IrF adsorbed on N-precovered Ir(111) with 3.9 N atoms per nm² (cell cross-section 1.03 nm^2) was studied in r2SCAN+rVV10//rev-vdW-DF2 (remark: the same calculation in rev-vdW-DF2 missed its lab check on clean surfaces), where its formation energy relative to Ir(s), HF(g) and H2(g) equals 1.36 eV and its shift in adsorption energy vs. the clean surface (positive if weaker) equals 0.71 eV.
Silver at the hafnium position in hafnium zirconium oxide HfZrO4 [Pc, No. 7] (polar orthorhombic phase, alternating Hf/Zr (001) layers, charge state 0, S = 1/2, approximately C1 symmetry) was studied in PBEsol on HSE06 geometries, where its net spin magnetization summed over all Ag sites equals 0.08 electrons, its net spin magnetization summed over all Hf sites equals 0.00 electrons, its net spin magnetization summed over all O sites equals 0.94 electrons and its net spin magnetization summed over all Zr sites equals -0.01 electrons.
Within r2SCAN+rVV10, the band of the bend of OH bonded to Al (one mode per cell) at the reacting site after the step O-AlMe(OiPr)* + H2O → O-Al(OH)(OiPr)* + CH4 (earlier: AlMe2(OiPr) monomer binds at O-H and loses Me as CH4) on amorphous InGaZnO4 with 6.9 OH/nm² (supercell cross-section 1.2 nm²) (remark: one small patch, and a learned potential made the glass; the product may have lower forms) is found to have a portion of the band attributable to the stated motion of 72 %.
a lone Fe adatom at a step of Rh(100) whose edge runs along a close-packed row was studied in transition-state theory on PBEsol (remark: the same calculation in r2SCAN+rVV10 missed its lab check on barriers; the prefactor is assumed, and may be tenfold off), where its per-path rate constant for interlayer exchange down the step at 25 °C equals 2.9e-06 s⁻¹, its per-path rate constant for interlayer exchange down the step at 100 °C equals 0.012 s⁻¹, its per-path rate constant for interlayer exchange down the step at 250 °C equals 180 s⁻¹ and its per-path rate constant for interlayer exchange down the step at 400 °C equals 35000 s⁻¹.
CF2 on the unhydroxylated, clean rutile GeO2(110) slab (molecular adsorption, coverage 0.93 nm⁻²) was studied in HSE06-D3//r2SCAN+rVV10 (remark: not checked against measurements; depends on the slab's thickness), where its ΔE_ads (negative means binding) equals -2.11 eV.
V on Ru's site in amorphous Ru80P20 (mean over sites) was studied in r²SCAN (remark: not checked against measurements; a learned potential made the glass), where its E_sub (vs. bulk V and bulk Ru) equals -1.19 eV.
Within DD-r2SCAN, zirconium at the scandium position next to fluorine at the oxygen position in cubic Sc2O3 (lowest-energy configuration for each charge state) (remark: not checked against measurements) is found to have a relaxation volume for q = -1, E_F at the VBM of 9.6 Å3 and a ΔV_rel (q = -1, E_F = E_C) of 8.3 Å3.
Within TASK, an O vacancy near the interface of amorphous Al2O3 on monolayer WSe2 (5.5 Å into the amorphous Al2O3 from interface 2, at a site bonded to 3 Al) (remark: one site in one model; a metastable level in HSE06; the same calculation in HSE06 missed its lab check) is found to have an E_t − E_V (+1/0, ML WSe2) of 1.11 eV.
the beryllium telluride BeTe [F-43m, No. 216] (tensile loading in the [100] direction, uniaxial stress state) was studied in r²SCAN, where its ΔV/V_0 at 15% tensile strain equals 8.6 %, its ΔV/V_0 at 17.5% tensile strain equals 10.4 %, its ΔV/V_0 at 20% tensile strain equals 12.3 %, its ΔV/V_0 at 22.5% tensile strain equals 14.3 %, its ΔV/V_0 at 25% tensile strain equals 16.4 % and its ΔV/V_0 at 27.5% tensile strain equals 18.6 %.
Within r2SCAN+rVV10, a surface Ti atom (bonded to 8 Si, and to Cl and W of the adsorbate; level with the adsorbate-free surface's top heavy atom; one of 2 alike) beside reacted WCl5 (split into Cl4W (on Si and Ti) and Cl (on Ti)) on clean C54-TiSi2(001) (at a coverage of 0.64/nm²) (remark: the thin slab distorts; the surface is metastable, as it has a lower form; other products may be lower) is found to have a Ti-Si bond length (min) of 2.58 Å, a largest bond length d(Ti–Si) of 2.86 Å, a Ti–Cl bond length to the adsorbate of 2.42 Å and a Ti–W bond length to the adsorbate of 3.05 Å.
Within harmonic transition-state theory on optB88-vdW//rev-vdW-DF2, CH3OH* dissociation to CH3O* + H* on O/Mo(110) with 8.0 O atoms/nm² (cell cross-section 1.12 nm^2) (remark: the same calculation in rev-vdW-DF2 missed its lab check on clean surfaces' barriers; any barrier to entering the layer is left out) is found to have a log10 of the unblocked reaction probability per gas-surface encounter at 300 °C (no blocking by the layer) of -0.3.
I substituting for one Si atom at a depth of 5.0 Å in Si/Ti-terminated TiSi(210) (axes b < c < a) was studied in rev-vdW-DF2 (remark: this method missed its lab check on pure metals), where its ΔE for host + HI(g) → host with I replacing one Si + ½ H2(g) + Si(s) equals 3.61 eV.
oxygen vacancy near the HfSiO4/Si(001) interface (4.4 Å into amorphous HfSiO4 from interface 2 = lower (001) Si face against HfSiO4, 1 Hf + 2 Si coordinated site) was studied in HSE (remark: one site in one model; shallow levels aren't counted; includes a wider rearrangement of the stack), where its defect charge stable across the Si bandgap equals 0.00 e.
Within PBEsol ΔSCF on r2SCAN+rVV10 geometries, a surface Ga atom (bonded to 3 O, and to F of the adsorbate; 0.1 Å below the adsorbate-free surface's top heavy atom; one of 3 alike) beside reacted NF3 (split into NO (with O from the slab, with no bond to the surface) and 3 × F (on Ga)) on bare (010) β-Ga2O3 (at a coverage of 0.73/nm²) (remark: its lab check passed, but had no case like this; the surface is metastable, as it has a lower form; other products may be lower) is found to have a Ga 2p3/2 binding energy shift relative to the substrate peak of 0.39 eV.
Within r²SCAN, an O atom (bonded to 4 In at 2.10 to 2.41 Å) in amorphous indium zinc oxide with an atomic In:Zn ratio of 5:1 (defect-free quenched configuration #7) (remark: such values missed their lab check; a learned potential made the glass; the sign means little, as η is near 1) is found to have a ¹⁷O NMR quadrupolar coupling parameter C_Q of 3.18 MHz and a quadrupolar asymmetry of 0.92.
the reaction HfHCpCl2* → HfHCpCl* + Cl* on Hf/N-terminated HfN(100) was studied in harmonic transition-state theory on r2SCAN+rVV10//rev-vdW-DF2 (remark: the same calculation in rev-vdW-DF2 missed its lab check on barriers), where its log10(k_f/s⁻¹) at 200 °C equals 8.9, its log10(k_f/s⁻¹) at 300 °C equals 9.6, its log10(k_f/s⁻¹) at 400 °C equals 10.0 and its log10 of the reverse rate constant in s⁻¹ at 300 °C, per site at unit coverages equals 9.4.
Within PBEsol ΔSCF on HSE06 geometries, an O atom (bonded to 2 Hf at 1.96 to 1.99 Å with an angle of 128°; 4.0 Å from the defect's centre; 2.4 Å into the amorphous HfO2 from the interface) at an O vacancy (charge 0; 3.2 Å into the amorphous HfO2 from the interface) in a stack of HfO2 on Si(001) (remark: atoms' shifts narrowly missed their lab check; one small model of the interface) is found to have an O 1s core-level shift with respect to the mean binding energy in the interior of a-HfO2 without the defect of -0.37 eV, an initial-state term of the O 1s XPS chemical shift, measured from the mean peak position within the amorphous HfO2 layer of the model without the defect of -0.04 eV and a ΔBE(O 1s), final-state component, w.r.t. avg. BE inside defect-free a-HfO2 of -0.33 eV.
A Zn atom (neighbours O at 1.97, 1.98, 2.07, 2.23 and 2.29 Å; nearest metal Zn at 2.88 Å; 2.5 Å from the defect) at interstitial H (charge +1; as a hydroxyl; nearest metals Zn at 2.3 Å, Zn at 2.4 Å, Zn at 2.5 Å, Ga at 2.8 Å and Zn at 2.8 Å) in amorphous In-Ga-Zn oxide (In:Ga:Zn = 1:3:6) was studied in LAK on r2SCAN geometries (remark: such values missed their lab check; a learned potential made the glass), where its ⁶⁷Zn quadrupolar coupling constant C_Q equals -26.3 MHz and its quadrupolar asymmetry equals 0.18.
Within PBEsol ΔSCF on r2SCAN geometries, a Hf atom (bonded to 5 O at 2.03 to 2.12 Å and 2 Pt at 2.95 to 3.15 Å; 4.2 Å from the defect's centre; 2.7 Å into the amorphous HfO2 from the electrode's outer plane) at H on O's site (1.9 Å into the amorphous HfO2 from the electrode's outer plane) in a stack of Pt(111)/amorphous HfO2/Pt(111) stack (remark: atoms' shifts narrowly missed their lab check; one small model of the interface; the stack has a lower, rebuilt form; includes a wider rearrangement of the stack; atoms move off their sites; the shift's zero is unsure by a few tenths of an eV; the frozen core made Hf's shifts 21% too large in test molecules) is found to have a Hf 4f CLS vs. the mean BE 3–5.5 Å from the metal in defect-free a-HfO2 of -0.33 eV, an initial-state contribution to the Hf 4f core-level shift relative to the average line 3 to 5.5 Å from the metal in defect-free amorphous HfO2 of 0.03 eV and a core-hole screening contribution to the Hf 4f binding energy shift, referenced to the average over sites 3–5.5 Å from the metal in defect-free a-HfO2 of -0.36 eV.
an extra He atom in amorphous Ti35Al15N50 (mean over cells, without zero-point energy) was studied in PBEsol on rescaled r2SCAN geometries (remark: not checked against measurements; the glass itself settled at a site, which makes this unsure; a most stable site has a host atom moved to another place, and a lower one may have been missed; a learned potential made the glass), where its incorporation energy at the most stable site per atom, relative to He gas equals 0.62 eV.
Within LC-ωPBE-D3(BJ)/SMD//B3LYP-D4 with no outer waters, the aqueous conversion of [CrO2(C3H3O4)(OH)] (tetrahedral, singlet, ligand bound by 1 carboxyl O, protonated at carboxyl O) to [CrO3(C3H4O4)] (tetrahedral, singlet, ligand bound by 1 carboxyl O, protonated at carboxyl O ×2) (balanced by liquid water; ligand, in any protonation state: malonate) (remark: not checked against measurements) is found to have a change in standard Gibbs free energy at 25 °C of 7.2 kJ mol⁻¹.
The reaction O(surface) + 2 HBr(g) → 2 Br(surface) + H2O(g) on hexagonal La2O3(0001), initially bare, with 1.7 O per nm² each replaced by 2 Br (1.20 nm^2 surface supercell) was studied in rev-vdW-DF2//r2SCAN+rVV10 (remark: not checked against measurements), where its coverage-averaged reaction energy, 0 → this coverage equals -2.45 eV and its coverage-averaged reaction energy, 0.8 nm⁻² → this coverage equals -2.48 eV.
Interstitial hydrogen next to lanthanum at the zirconium position in zircon-type ZrSiO4 (charge -1, spin 1/2, about C1 symmetry, nucleus: H with 1 O at 0.99 Å, part of the defect, 2.61 Å from the atom with the most spin) was studied in r2SCAN on HSE06 geometries (remark: this charge is never the stable one), where its isotropic ¹H HFCC a_iso equals 10.4 MHz, its ¹H dipolar hyperfine coupling T (A∥ = a_iso + 2T) equals 3.69 MHz and its spin-up minus spin-down electron count in the atom's Voronoi cell equals 0.015 electrons.
the reaction Ta(N(CH3)2)5(NH3)* → Ta(N(CH3)2)5(NH2)* + H* on N-terminated ε-TaN(10-11) was studied in optB88-vdW//rev-vdW-DF2 (remark: this method puts whole depositions too far uphill), where its energy change of the surface reaction, each species adsorbed on its own equals -2.04 eV.